| Formula | Symmetry | System | Method | Remark | Result |
|---|---|---|---|---|---|
| wurtzite gallium mononitride | - | Cd on the Ga site paired with Mn on the Ga site (Cd_Ga–Mn_Ga) | HSE06 | shallow levels aren't counted | highest stable charge 1 e; lowest stable charge -2 e |
| triclinic CuB2S4O16(-111) | P-1, triclinic | terminated by half a layer of O over 2 O, B, O, half a layer of O and O, from the bulk band edges | r²SCAN | - | ionization potential 8.78 eV |
| orthorhombic CuCrHfS4(001) | Imma, orthorhombic | terminated by Cu over Cr2S4, from the bulk band edges | HSE06 | - | ionization potential 5.93 eV |
| cubic YAg(100) | Pm-3m, cubic | terminated by half a layer of Ag over Y | r²SCAN | - | work function 3.77 eV |